First-principles data

crystal  space group  case  method  remark  isotropic hyperfine parameter a for ²⁷Al [MHz]  axial part b of the aluminum-27 hyperfine interaction (A∥ = A_iso + 2b) [MHz]
wurtzite AlN  P63mc  Ir on Al's site, charge 0, spin 1, about C3v symmetry, nucleus: Al with 4 N at 1.85 to 1.89 Å, 3.16 Å from the atom with the most spin, mean of 6 alike  r2SCAN on HSE06 geometries  the isotropic part lacks core polarization  7.31  0.67
α-Al2O3  R-3c  interstitial Ru, charge +3, spin 1/2, about C1 symmetry, nucleus: Al with 6 O at 1.85 to 1.92 Å and 1 Ru at 2.26 Å, part of the defect, 2.26 Å from the atom with the most spin  DD-PBE0 on HSE06 geometries  the isotropic part lacks core polarization  -7.38  1.00